1. ErZrBi (space group P4/nmm): MGGAC magnetic moment per atom 0.90 μ_B/atom